First-principles data

A two-dimensional crystal of TiBi in P4/nmm, #129 (thickness 1 layer) was studied in r2SCAN+D3(BJ), where its ⟨d$_{NN}$⟩ equals 2.892 Å, its height difference Δz between the highest and lowest atoms equals 4.612 Å and its unit-cell parameter a equals 3.494 Å.

The (001) surface of LiLaGe2 in Pnma (16.2 Å film) was studied in r2SCAN, where its ⟨d$_{NN}$⟩ equals 2.701 Å, its film thickness (nucleus to nucleus) equals 15.04 Å and its separation of the closest pair of atoms equals 2.530 Å.

The (100) surface of RuRh8 in I4/mmm (12.0 Å film) was studied in r2SCAN, where its ⟨d$_{NN}$⟩ equals 2.596 Å, its film thickness (nucleus to nucleus) equals 10.52 Å and its separation of the closest pair of atoms equals 2.549 Å.

rutile IrO$_2$ (100) (11.2-Å-thick slab) was studied in PBEsol, where its ⟨d$_{NN}$⟩ equals 1.956 Å, its film thickness (nucleus to nucleus) equals 10.91 Å and its separation of the closest pair of atoms equals 1.944 Å.

Eu$_2$O$_2$S (11$\bar{2}$0) in P$\bar{3}$m1, #164 (3.8-Å-thick slab) was studied in PBEsol, where its ⟨d$_{NN}$⟩ equals 2.281 Å, its film thickness (nucleus to nucleus) equals 2.022 Å and its separation of the closest pair of atoms equals 2.151 Å.

Within r2SCAN, V$_3$Ru$_2$ (110) in P4/mmm, #123 (8.4-Å-thick slab) is found to have a ⟨d$_{NN}$⟩ of 2.499 Å, a film thickness (nucleus to nucleus) of 6.488 Å and a separation of the closest pair of atoms of 2.406 Å.

A film, in (100) orientation, of CaPd$_2$InGa (roughly 9 angstroms thick, using the ordered phase's crystallographic axes, outermost gallium atoms replaced by aluminum) was studied in PBEsol, where its ⟨d$_{NN}$⟩ equals 2.610 Å, its height difference Δz between the highest and lowest atoms equals 6.891 Å and its nearest-neighbour distance from a substitution site to the rest of the slab equals 2.430 Å.

Within r2SCAN, the (010) surface of InBiTe in Pnma (4.4 Å film) is found to have a ⟨d$_{NN}$⟩ of 2.809 Å, a film thickness (nucleus to nucleus) of 2.780 Å and a separation of the closest pair of atoms of 2.782 Å.

Within PBEsol, InTeS$_2$ (10$\bar{1}$0) in R$\bar{3}$m, #166 (6.5-Å-thick slab) is found to have a ⟨d$_{NN}$⟩ of 2.494 Å, a film thickness (nucleus to nucleus) of 6.248 Å and a separation of the closest pair of atoms of 2.331 Å.

Within r2SCAN, ZrSnS$_4$ (100) in P2$_1$, #4 (6.2-Å-thick slab) is found to have a ⟨d$_{NN}$⟩ of 2.396 Å, a film thickness (nucleus to nucleus) of 5.702 Å and a separation of the closest pair of atoms of 2.350 Å.

CoAu$_5$In$_4$ (010) in Cm, #8 (6.6-Å-thick slab) was studied in PBEsol (remark: doubtful), where its ⟨d$_{NN}$⟩ equals 2.673 Å, its film thickness (nucleus to nucleus) equals 5.096 Å and its separation of the closest pair of atoms equals 2.542 Å.

Sc$_2$RuZn$_4$ (100) in P4/nmm, #129 (13.4-Å-thick slab) was studied in r2SCAN, where its ⟨d$_{NN}$⟩ equals 2.551 Å, its film thickness (nucleus to nucleus) equals 12.82 Å and its separation of the closest pair of atoms equals 2.456 Å.

Within HSE06, the (11-20) surface of La2LuScO6 in P-6m2 (5.6 Å film) is found to have a ⟨d$_{NN}$⟩ of 2.116 Å, a film thickness (nucleus to nucleus) of 3.794 Å and a separation of the closest pair of atoms of 1.962 Å.

A two-dimensional crystal of Cu$_2$SnCl$_6$ in R3, #146 (N = 4 layers) was studied in HSE06+D3, where its ⟨d$_{NN}$⟩ equals 2.276 Å, its height difference Δz between the highest and lowest atoms equals 21.38 Å and its average interlayer spacing equals 6.152 Å.

MgTi$_3$O$_6$ (11$\bar{2}$0) in R$\bar{3}$, #148 (7.7-Å-thick slab) was studied in HSE06, where its ⟨d$_{NN}$⟩ equals 1.906 Å, its film thickness (nucleus to nucleus) equals 7.004 Å and its separation of the closest pair of atoms equals 1.711 Å.

Within r2SCAN, TiMn$_2$O$_6$ (10$\bar{1}$0) in P$\bar{3}$1m, #162 (16.5-Å-thick slab) (remark: not the ground state) is found to have a ⟨d$_{NN}$⟩ of 1.844 Å, a film thickness (nucleus to nucleus) of 15.34 Å and a separation of the closest pair of atoms of 1.752 Å.

Within r2SCAN, ZrRuNiIn (110) in F$\bar{4}$3m, #216 (9.0-Å-thick slab) is found to have a ⟨d$_{NN}$⟩ of 2.634 Å, a film thickness (nucleus to nucleus) of 7.268 Å and a separation of the closest pair of atoms of 2.567 Å.

Ga$_4$BP$_5$ (11$\bar{2}$0) in R3m, #160 (3.7-Å-thick slab) was studied in HSE06, where its ⟨d$_{NN}$⟩ equals 2.162 Å, its film thickness (nucleus to nucleus) equals 2.491 Å and its separation of the closest pair of atoms equals 1.863 Å.

BaPd$_2$Al$_5$ (010) in Immm, #71 (7.3-Å-thick slab) was studied in r2SCAN, where its ⟨d$_{NN}$⟩ equals 2.601 Å, its film thickness (nucleus to nucleus) equals 6.043 Å and its separation of the closest pair of atoms equals 2.382 Å.

double perovskite Ba$_2$CaWO$_6$ (110) in Fm$\bar{3}$m, #225 (11.8-Å-thick slab) was studied in HSE06, where its ⟨d$_{NN}$⟩ equals 2.112 Å, its film thickness (nucleus to nucleus) equals 11.22 Å and its separation of the closest pair of atoms equals 1.792 Å.

Ti$_3$Nb$_3$Ge$_2$Si (10$\bar{1}$0) in P$\bar{6}$2m, #189 (5.9-Å-thick slab) was studied in r2SCAN, where its ⟨d$_{NN}$⟩ equals 2.573 Å, its film thickness (nucleus to nucleus) equals 4.318 Å and its separation of the closest pair of atoms equals 2.494 Å.

Within r2SCAN, Rh$_4$PdAl$_5$ (110) in P4/mmm, #123 (8.3-Å-thick slab) is found to have a ⟨d$_{NN}$⟩ of 2.536 Å, a film thickness (nucleus to nucleus) of 6.473 Å and a separation of the closest pair of atoms of 2.462 Å.

A two-dimensional crystal of VSn$_2$S$_4$Se$_2$ in C2/m, #12 (thickness 1 layer) was studied in r2SCAN+D3(BJ), where its ⟨d$_{NN}$⟩ equals 2.502 Å, its height difference Δz between the highest and lowest atoms equals 3.249 Å, its unit-cell parameter a equals 3.587 Å and its cell length b equals 19.02 Å.

Within PBEsol, a film, in (001) orientation, of NiAu$_2$ (thickness ~13 Å, Ag replacing the outermost Au atoms) is found to have a ⟨d$_{NN}$⟩ of 2.552 Å, a height difference Δz between the highest and lowest atoms of 11.96 Å and a nearest-neighbour distance from a substitution site to the rest of the slab of 2.598 Å.